First-principles data

Task: estimate the MGGAC result for cubic SnPdScLi(1 1 0) (F4̄3m, cubic) (11.4 Å thick film).
Answer: WF 2.87 eV

Task: estimate the DFT (LDA) result for the point defect Sb_Se in a sheet of Ga₄TeSeS₂ (on 1 of 4 sublattice sites) (remark: doubtful).
Answer: WF 5.40 eV

Task: estimate the DFT-r2SCAN result for orthorhombic Co₅FeMn₆(0 0 1) (Immm, orthorhombic) (11.9 Å thick film) (remark: doubtful).
Answer: WF 4.47 eV

Task: estimate the DFT-PBEsol result for the (10-10) surface of Zr3RhNi2Ga3 (P-62m) (17.9 Å film).
Answer: WF 4.02 eV